Computed values

Calculations on monoclinic KMgRbSe4Zn2 [Cm] with DFT-r2SCAN yield a static relative permittivity of 14.9.
With DFT-r2SCAN, we obtain for Mg3CdS4 [P-43m] a static relative permittivity of 6.8.
Calculations on orthorhombic BGa3P3Sb [Amm2] with DFT-PBEsol (remark: doubtful) yield a static relative permittivity of 13.5.
With DFT-r2SCAN, we obtain for orthorhombic ordered Mg0.4Cd0.6S [Imm2] (+2% biaxial strain parallel to (100), zero out-of-plane strain) a static relative permittivity of 8.2.
With DFT-PBEsol, we obtain for rhombohedral BiS3Sc [R3c] a static relative permittivity of 35.0.
With DFT-r2SCAN, we obtain for rhombohedral LaC3O6H3 [R3m] (lattice fixed to that of LuC3O6H3) a static relative permittivity of 10.3.
With DFT-PBEsol, we obtain for trigonal BaMg2S3 [P-3m1] a static relative permittivity of 17.7.
Calculations on monoclinic AuCsPRb [P2_1/m] with DFT-PBEsol (remark: doubtful) yield a static relative permittivity of 14.3.